compound  symmetry  case  method  remark  result
O-vacancy defect near the interface of an amorphous HfO<sub>2</sub> film on amorphous In<sub>2</sub>O<sub>3</sub>  -  a-In<sub>2</sub>O<sub>3</sub> side of interface 1, d = 6.5 Å  r²SCAN  one site in one model; one charge is only metastable; the glass itself may hold the carrier; the same calculation in HSE06 missed its lab check  E<sub>t</sub> − E<sub>v</sub> (+1/0), a-In<sub>2</sub>O<sub>3</sub> 1.66 eV
OZn  -  substitutional N on the O site (N<sub>O</sub>), charge +2, spin 1/2, about Cs symmetry, nucleus: Zn with 3 O at 1.95 to 1.96 Å and 1 N at 2.13 Å, 2.13 Å from the atom with the most spin, mean of 2 alike  r2SCAN on HSE06 geometries  this charge is never the stable one; the isotropic part lacks core polarization  isotropic hyperfine coupling constant of ⁶⁷Zn 20.9 MHz; ⁶⁷Zn anisotropic hyperfine constant b (A∥ = a + 2b) 5.01 MHz
amorphous HfO<sub>2</sub> surface bearing 6.7 OH groups per nm²  -  reaction O-H* + Hf(NMe2)4 → O-Hf(NMe2)3* + HNMe2 (Hf(NMe2)4 = tetrakis(dimethylamido)hafnium) at a full inhibitor layer of methoxytrimethylsilane (bound by SiMe3(OMe) + H* → SiC3H9* + CH4O; 2.5 per nm²), less one molecule per cell,, A = 1.19 nm² per cell  r2SCAN+rVV10  not checked against measurements; from a constrained structure, not a true saddle; one patch of a glass that a learned potential made  transition-state level, with the zero of energy at the separated reactants -1.20 eV; increase in TS energy caused by the inhibitor, relative to the uninhibited surface, each at its best site 0.85 eV
bare (110) face of molybdenum  -  reaction Ru(tmm)(CO)3 → C7H5O3Ru* + H* (by C-H scission; Ru(tmm)(CO)3 = tricarbonyl(trimethylenemethane)ruthenium) at a full inhibitor layer of ethanol (bound by EtOH → C2H5O* + ½ H2; 5.9 per nm²), A = 1.54 nm² per cell  optB88-vdW//r2SCAN+rVV10  not checked against measurements; the inhibitors move aside, over an unknown barrier  reaction energy from the separated reactants to the adsorbed products -0.25 eV
rocksalt-structured MgO  -  (001) layer biaxially strained by -2%, I4/mmm space group  HSE06 on r2SCAN+rVV10 geometries  not checked against measurements  theoretical bandgap energy 6.9 eV
10-cation-layer free-standing (0001) slab of hexagonal wurtzite GaN (P63mc)  -  without adsorbed species  PBEsol on r2SCAN+rVV10 geometries  not checked against measurements; the relaxation didn't fully converge; unsure, as the film's gap is nearly or fully closed in r2SCAN+rVV10; includes the effect of the field from its faces' net charge  surface excess energy per unit area relative to the parent crystal, averaged over both sides 3.141 J m⁻²; total energy minus that of bulk wurtzite (B4, P63mc) 344.3 meV per cation
amorphous InZnO_x (In/Zn = 1/3)  -  Zn atom (bonded to 4 O at 1.93 to 2.02 Å), undefected host, quenched structure no. 3  HSE06 on r2SCAN geometries  such values missed their lab check; a learned potential made the glass; the sign means little, as η is near 1  ⁶⁷Zn quadrupolar coupling constant C_Q 14.5 MHz
B-O<sub>5</sub>Ta<sub>2</sub>  -  Si in an interstitial position (Si<sub>i</sub>)  DD-RSH-CAM  a lower state may be missing; this method missed its lab check on levels  full width at half maximum of the emission band at room temperature for hole capture at charge +3 0.76 eV
diamond cubic Si  Fd-3m  C on Si's site next to Zn on Si's site, charge -1, spin 1/2, about Cs symmetry, nucleus: Si with 4 Si at 2.36 to 2.37 Å, 3.88 Å from the atom with the most spin, mean of 2 alike  HSE06  -  Voronoi atomic spin population ρ 0.015 electrons; local s-channel spin population (PAW-sphere projection) 0.001 electrons; l = 1 component of the spin population in the atom's PAW sphere 0.006 electrons
reactant complex for WF<sub>6</sub> + Si(NH<sub>2</sub>)(OSiH<sub>3</sub>)<sub>3</sub> → W(NHSi(OSiH<sub>3</sub>)<sub>3</sub>)F<sub>5</sub> + HF in the gas phase  -  singlet; second reactant: a molecular model of an amino group on oxide; surface modeled: silicon oxynitride  PW6B95-D3(BJ)//ωB97X-D3(BJ)  not checked against measurements  H(298 K) − ΣH(free reactants, 298 K) -43.6 kJ mol⁻¹
bare (101) surface of anatase TiO<sub>2</sub>  -  etch step SOCl2(g) → Cl (on 1 Ti) + SOCl (on 1 O and 1 Ti) (SOCl2 breaking its S-Cl bond), simulation cell of 1.16 nm²  RPBE//r2SCAN+rVV10  not checked against measurements  E<sub>act</sub> (adsorbed reactants → TS) 0.87 eV; transition-state energy minus the sum of the isolated reactant energies 0.95 eV; backward barrier 1.01 eV; effective barrier (largest energy rise from an earlier to a later state along the pathway) 0.95 eV
GaInO<sub>4</sub>Zn  R3m  substitutional Pt on the Ga site (Pt<sub>Ga</sub>)  DD-RSH-CAM  -  q<sub>max</sub> (stable charge states) 2 e; q<sub>min</sub> (lowest stable charge state) -1 e
Ni(CH3N(CH3)CH2C(CH3)O) adsorbed on Ni/Si-terminated NiSi(010) (axes b < a < c)  -  -  rev-vdW-DF2  -  nearest-neighbour Ni_ads–Si_surf distance 2.16 angstrom; nearest-neighbour distance from adsorbate Ni to surface Ni 2.49 angstrom; nearest-neighbour C_ads–Si_surf distance 2.02 angstrom; nearest-neighbour O_ads–Si_surf distance 1.68 angstrom; longest C-C bond length in the adsorbate 1.53 angstrom; r(C–O) within the adsorbate 1.44 angstrom
Ir  Fm-3m  C_i-O_Ir defect pair (O off-center), 108-atom host supercell, solutes separated by 4.39 Å, no host atom adjacent to both, 6 iridium atoms around C and 3 around O  r²SCAN  -  relaxation volume change ΔV<sub>rel</sub> on pairing 0.1 Å3; greatest distance moved by a host atom 0.13 angstrom; q<sub>Bader</sub>(C) -0.62 e; closest C-Ir contact 2.01 angstrom; q<sub>Bader</sub>(O) -0.79 e; closest O-Ir contact 2.00 angstrom
Cu(acac)2 adsorbed on Al-terminated θ-CuAl2(001) precovered with 5.5 CH3 per nm²  -  1.83 nm² cell, acac: acetylacetonate  optB88-vdW//rev-vdW-DF2  the same calculation in rev-vdW-DF2 missed its lab check on clean surfaces; a bond is so stretched that an adsorbate may be little more than its pieces; the layer rearranges into a higher form than its reference, and a lower one may exist; it may split as it lands  ΔΔE_ads vs. clean surface (positive = weaker binding) 1.00 eV
amorphous 5:1:3 indium-gallium-zinc oxide  -  nearest metal to an H on metal at interstitial H (charge -1)  LAK ΔSCF on r2SCAN geometries  not checked against measurements; a learned potential made the glass; without the cell's charged background, about 0.2 eV higher per unit of positive charge; some sites include a lasting rearrangement of the glass; most sites probably have a lower form  mean core-level binding-energy shift ΔE<sub>B</sub> of Zn 2p (3 sites bonded to 3 O and 1 H, zero at the Zn average of the defect-free film) -0.12 eV; mean core-level binding-energy shift ΔE<sub>B</sub> of Zn 2p (4 sites bonded to 4 O and 1 H, zero at the Zn average of the defect-free film) -0.17 eV